| Crystal | Space group | Case | Method | Surface formation energy [J/m2] |
|---|---|---|---|---|
| ZrGeTe(100) slab | P4/nmm, no. 129 | 7.7 Å thick layer | MACE-MPA-0 (machine-learned potential) | 1.02 |